Computed values

Task: estimate the r2SCAN-L result for AlInGa4P2Sb4 (space group Cm).
Answer: DOS within ~0.4 eV of E_F 0.069 states/eV per atom

Q: What does r2SCAN+SOC give for V3Hf3C2N4 (space group P3m1, #156) (on the lattice of Ti3V3C2N4)?
A: The DOS within ~0.4 eV of E_F is 0.399 states/eV per atom.

Task: estimate the r2SCAN-L result for Ta2VFe3 (space group R-3m) (remark: doubtful).
Answer: DOS within ~0.4 eV of E_F 1.102 states/eV per atom, spin polarisation of the electronic states near the Fermi level -7.66 % and maximum local spin moment 1.643 Bohr magnetons

Q: What does DFT-PBEsol give for Pt2B (space group Pnnm, #58)?
A: The DOS within ~0.4 eV of E_F is 0.310 states/eV per atom and the max. Γ phonon freq. (computed cell) is 640.5 cm-1.

Q: What does AM05 give for GaAgPd2 (space group P4/mmm, #123)?
A: The DOS within ~0.4 eV of E_F is 0.298 states/eV per atom.

Q: What does DFT-PBEsol give for TaZr5C2N4 (space group P-6m2, #187)?
A: The DOS within ~0.4 eV of E_F is 0.250 states/eV per atom, the Hill shear modulus is 157.6 GPa, the aggregate Young's modulus Y (VRH) is 393.9 GPa, the second-order elastic constant C11 is 499.1 GPa, the second-order elastic constant C12 is 151.5 GPa and the second-order elastic constant C13 is 126.9 GPa.

Q: What does DFT (r2SCAN) give for Al4Ru2Ti3Sc3 (space group I4/mmm, #139) (+6.75% shear strain between [100] and [001])?
A: The DOS within ~0.4 eV of E_F is 0.706 states/eV per atom, the strain-induced change in total energy is 20.12 meV per atom and the shear stress τ is 5.824 GPa.

Q: What does r2SCAN+rVV10 give for CdZnAs4 (space group P2/m, #10)?
A: The DOS within ~0.4 eV of E_F is 0.378 states/eV per atom.